Calculated properties

adsorbate-free Si$_{0.5}$Ge$_{0.5}$(100) with p(2×2) dimer buckling, GeH4 adsorbed, 1.22 nm² periodic slab model by optB88-vdW//r²SCAN+rVV10 (remark: not checked against measurements; one random arrangement of the alloy) → energy of molecular adsorption, with negative values meaning bound -0.43 eV
amorphous WO$_3$, OH coverage 4.1 nm⁻² (native WOx model), bis(ethylcyclopentadienyl)ruthenium adsorbed on a full inhibitor layer of trimethoxy(propyl)silane (bound by Si(nPr)(OMe)3 + H* → SiC5H13O2* + CH4O; 2.0 per nm²), less one molecule per cell,, 1.46 nm² periodic slab model by HSE06-D3(BJ)//r²SCAN+rVV10 (remark: not checked against measurements; one patch of a glass that a learned potential made) → energy of molecular adsorption, with negative values meaning bound -1.17 eV
bare Ru(0001), tricarbonyl(trimethylenemethane)ruthenium adsorbed on a full inhibitor layer of C6H6 (bound by C6H6 → C6H6*; 2.5 per nm²), less one molecule per cell,, 1.57 nm² cell by r²SCAN+rVV10 (remark: not checked against measurements) → energy of molecular adsorption, with negative values meaning bound -4.01 eV
OH-terminated amorphous Ta$_2$O$_5$ (4.7 OH nm⁻²), MoOF4 adsorbed, 1.27 nm² periodic slab model by ωB97M-V//r²SCAN+rVV10 (remark: not checked against measurements; includes a surface proton's move; one patch of a glass that a learned potential made; the slab has a lower form) → energy of molecular adsorption, with negative values meaning bound -1.68 eV
OH-terminated amorphous Al$_2$O$_3$ (7.2 OH nm⁻²), bis(cyclopentadienyl)dihydridomolybdenum adsorbed on a full inhibitor layer of acetylacetone (enol) (bound by Hacac + OH* → C5H7O2* + H2O; 3.6 per nm²), less one molecule per cell,, 1.11 nm² periodic slab model by optB88-vdW//r²SCAN+rVV10 (remark: not checked against measurements; one patch of a glass that a learned potential made; the slab has a lower form) → energy of molecular adsorption, with negative values meaning bound -0.83 eV
clean Mo(110), Mo(CO)6 adsorbed on a full inhibitor layer of pyridine (bound by pyridine → C5H4N* + ½ H2; 4.6 per nm²), 1.54 nm² periodic slab model by r²SCAN+rVV10 (remark: not checked against measurements) → energy of molecular adsorption, with negative values meaning bound -0.44 eV
α-cristobalite SiO$_2$(101) surface with a single-silanol density of 4.9 nm⁻², MoOCl4 adsorbed, 1.63 nm² periodic slab model by rev-vdW-DF2//r²SCAN+rVV10 (remark: not checked against measurements) → energy of molecular adsorption, with negative values meaning bound -0.76 eV
clean Cu(111), RuO4 adsorbed on a full inhibitor layer of hexafluoroacetylacetone (enol) (bound by Hhfac → C5HO2F6* + ½ H2; 2.7 per nm²), 1.48 nm² periodic slab model by rev-vdW-DF2//r²SCAN+rVV10 (remark: not checked against measurements; the inhibitors move aside, over an unknown barrier) → energy of molecular adsorption, with negative values meaning bound -2.46 eV
bare TiN(100), diethyl sulfide adsorbed, 1.16 nm² cell by r²SCAN+rVV10 (remark: not checked against measurements) → energy of molecular adsorption, with negative values meaning bound -1.07 eV
OH-terminated amorphous HfO$_2$ (6.7 OH nm⁻²), tetrakis(ethylmethylamido)hafnium adsorbed on a full inhibitor layer of butanethiol (bound by BuSH + OH* → C4H9S* + H2O; 3.3 per nm²), less one molecule per cell,, 1.19 nm² periodic slab model by HSE06-D3(BJ)//r²SCAN+rVV10 (remark: not checked against measurements; one patch of a glass that a learned potential made) → energy of molecular adsorption, with negative values meaning bound -1.24 eV
β-Si$_3$N$_4$(0001) with mixed OH/NH termination (6.0 and 6.0 groups per nm², respectively), tetrakis(dimethylamido)hafnium adsorbed on a full inhibitor layer of bis(dimethylamino)dimethylsilane (bound by SiMe2(NMe2)2 + H* → SiC4H12N* + C2H7N; 2.0 per nm²), less one molecule per cell,, 1.50 nm² periodic slab model by ωB97M-V//r²SCAN+rVV10 (remark: not checked against measurements; the slab has a lower form) → energy of molecular adsorption, with negative values meaning bound -1.20 eV
OH-terminated amorphous TiO$_2$ (4.1 OH nm⁻²), tetrakis(dimethylamido)titanium adsorbed on a full inhibitor layer of (dimethylamino)trimethylsilane (bound by SiMe3(NMe2) + H* → SiC3H9* + C2H7N; 3.4 per nm²), 1.46 nm² periodic slab model by HSE06-D3(BJ)//r²SCAN+rVV10 (remark: not checked against measurements; one patch of a glass that a learned potential made) → energy of molecular adsorption, with negative values meaning bound -0.71 eV
clean W(110), bis(acetylacetonato)dicarbonylruthenium adsorbed, 1.48 nm² periodic slab model by rev-vdW-DF2//r²SCAN+rVV10 (remark: this method missed its lab check on desorption; crowded by its periodic images; the adsorbed molecule has a nearly broken bond) → energy of molecular adsorption, with negative values meaning bound -5.14 eV
Cu2O(100) with 5.6 bridging OH per nm² (a model of copper's native oxide), tricarbonyl(cycloheptatriene)molybdenum adsorbed, 1.43 nm² cell by rev-vdW-DF2//r²SCAN+rVV10 (remark: not checked against measurements) → energy of molecular adsorption, with negative values meaning bound -0.77 eV
H/4H-SiC(0001) (one H on every first-layer Si), bis(ethylcyclopentadienyl)ruthenium adsorbed, 0.98 nm² periodic slab model by r²SCAN+rVV10 (remark: not checked against measurements; crowded by its periodic images; on the hexagonally stacked one of this polytype's two terraces) → energy of molecular adsorption, with negative values meaning bound -0.61 eV
hydroxylated ZrO$_2$($\bar{1}$11) in the monoclinic phase, with 4.5 bridging OH/nm², tetrakis(dimethylamido)hafnium adsorbed on a full inhibitor layer of trimethoxy(propyl)silane (bound by Si(nPr)(OMe)3 + H* → SiC5H13O2* + CH4O; 2.3 per nm²), 1.33 nm² periodic slab model by ωB97M-V//r²SCAN+rVV10 (remark: not checked against measurements; includes a rearrangement of the surface) → energy of molecular adsorption, with negative values meaning bound -0.74 eV
a-MoO$_3$ surface (4.1 OH nm⁻²) representing the native oxide of molybdenum, tricarbonyl(trimethylenemethane)ruthenium adsorbed, 1.46 nm² periodic slab model by optB88-vdW//r²SCAN+rVV10 (remark: not checked against measurements; one patch of a glass that a learned potential made) → energy of molecular adsorption, with negative values meaning bound -0.91 eV
H-terminated Si(100)-(2×1), one H per surface dimer atom, Mo(CO)6 adsorbed, 1.18 nm² periodic slab model by ωB97M-V//r²SCAN+rVV10 (remark: not checked against measurements) → energy of molecular adsorption, with negative values meaning bound -0.51 eV